Simulation summary

Ga₃Co₄Ta (I4/mmm, #139) | r2SCAN+SOC | total magnetic moment per atom: 0.33 μB per atom
MnCo2PtNi4 (P4/mmm) | vdW-DF2 | total magnetic moment per atom: 1.09 μB per atom
KMnAs (P4/nmm), on the lattice of BaMnAs | DFT-LDA | total magnetic moment per atom: 0.63 μB per atom
Cu2CrCl6 (R3) | DFT-LDA | total magnetic moment per atom: 0.22 μB per atom
VGaMn₃Se₈ (R3m, #160) | DFT (r2SCAN) (remark: doubtful) | total magnetic moment per atom: 0.54 μB per atom
antiperovskite tetracobalt nitride, pressure: 12 GPa | DFT (PBEsol) | total magnetic moment per atom: 1.21 μB per atom
AgGdOSe (P4/nmm, #129) | optB86b-vdW+U | total magnetic moment per atom: 1.75 μB per atom
vanadium(IV) oxide (VO₂) (Fmm2, #42), same cell size and shape as TaO₂ | rVV10 | total magnetic moment per atom: 0.25 μB per atom